Calculated properties

ZrO2, polar orthorhombic phase (Pca21), under no external stress by DFT-LDA (remark: not checked against measurements) → bulk modulus K (VRH) 225 GPa, GH 110 GPa
HfO2 (polar orthorhombic Pca2₁) doped with Tm on 12.5% of the cation sublattice and charge-balanced by vacancies on 3.12% of O sites, zero stress, one Hf28Tm4O62 special quasirandom structure (SQS) by DFT-LDA (remark: not checked against measurements) → bulk modulus K (VRH) 226 GPa, GH 95 GPa
Sc- and W-codoped o-Hf0.5Zr0.5O2 (Pca2₁), Sc at 6.25% and W at 3.12% of the cation sublattice, zero stress, one Zr15Hf14Sc2WO64 special quasirandom structure (SQS) by GGA-PBEsol (remark: not checked against measurements) → bulk modulus K (VRH) 204 GPa, GH 105 GPa
polar Pca2₁ ZrO2 with cation-site Y and anion-site F fractions of 12.5% and 6.25% respectively, zero stress, one Zr28Y4O60F4 special quasirandom structure (SQS) by r²SCAN (remark: not checked against measurements) → bulk modulus K (VRH) 199 GPa, GH 97 GPa
P42/nmc-phase ZrO2 whose cation sites are 9.38% Cd and whose O sites are 4.69% vacant, the vacancies compensating the dopant, zero stress, one Zr29Cd3O61 special quasirandom structure (SQS) by r2SCAN+rVV10 (remark: not checked against measurements; the tetragonal cell is distorted, and is tetragonal only on average) → bulk modulus K (VRH) 205 GPa, GH 67 GPa
HfO2 (polar orthorhombic Pca2₁) doped with Sm on 12.5% of the cation sublattice and charge-balanced by vacancies on 3.12% of O sites, zero stress, one Hf28Sm4O62 special quasirandom structure (SQS) by HSE (remark: not checked against measurements) → bulk modulus K (VRH) 195 GPa, GH 91 GPa
tetragonal (P42/nmc) ZrO2 with Gd on 6.25% of the cation sites, Ga on 6.25% of the cation sites and compensating vacancies on 3.12% of the O sites, stress-free, one quasi-random Zr28Gd2Ga2O62 cell by r2SCAN+rVV10 (remark: not checked against measurements) → bulk modulus K (VRH) 211 GPa, GH 74 GPa
m-ZrO2 (space group P21/c) with uncompensated oxygen vacancies at 6.25% of oxygen sites, Zr32O60 supercell, cell shape and volume relaxed to zero stress by r2SCAN+rVV10 (remark: not checked against measurements) → bulk modulus K (VRH) 154 GPa, GH 87 GPa
polar orthorhombic (Pca21) HfO2 with N on 6.25% of the anion sites and compensating vacancies on 3.12% of the O sites, stress-free, Hf32O58N4 cell by GGA-PBEsol (remark: not checked against measurements) → bulk modulus K (VRH) 220 GPa, GH 102 GPa
monoclinic P21/c HfO2 with 3.12% cation-site Mg doping and 1.56% of O sites vacant for charge compensation, zero stress, one Hf31MgO63 special quasirandom structure (SQS) by r2SCAN+rVV10 (remark: not checked against measurements) → bulk modulus K (VRH) 195 GPa, GH 100 GPa
ZrO2 in the polar orthorhombic Pca2_1 structure doped with Sn at 3.12% of cation sites and containing uncompensated O vacancies at 1.56% of O sites, zero stress, one Zr31SnO63 special quasirandom structure (SQS) by HSE (remark: not checked against measurements) → bulk modulus K (VRH) 195 GPa, GH 102 GPa
yttrium and hydrogen co-doped monoclinic Hf0.5Zr0.5O2 (P21/c) with cation-site and anion-site dopant fractions of 3.12% and 1.56% respectively, zero stress, one Zr16Hf15YO63H special quasirandom structure (SQS) by r2SCAN+rVV10 (remark: not checked against measurements) → bulk modulus K (VRH) 183 GPa, GH 96 GPa
HfO2:Al,P (6.25 and 6.25 cat%, respectively) in the monoclinic P21/c phase, zero stress, one Hf28Al2P2O64 special quasirandom structure (SQS) by r2SCAN+rVV10 (remark: not checked against measurements) → bulk modulus K (VRH) 201 GPa, GH 90 GPa
monoclinic (P21/c) HfO2 with Ce on 12.5% of the cation sites, with the dopants filling adjacent cation planes in turn, normal to the polar phase's a axis, stress-free, Hf28Ce4O64 cell by r2SCAN+rVV10 (remark: not checked against measurements) → bulk modulus K (VRH) 168 GPa, GH 94 GPa
polar orthorhombic (Pca21) Hf0.5Zr0.5O2 with La on 12.5% of the cation sites and W on 6.25% of the cation sites, stress-free, one quasi-random Hf13Zr13La4W2O64 cell by GGA-PBEsol (remark: not checked against measurements) → bulk modulus K (VRH) 177 GPa, GH 79 GPa
monoclinic P21/c HfO2 with 3.12% cation-site Co doping and 1.56% of O sites vacant for charge compensation, zero stress, one Hf31CoO63 special quasirandom structure (SQS) by r2SCAN+rVV10 (remark: not checked against measurements) → bulk modulus K (VRH) 195 GPa, GH 99 GPa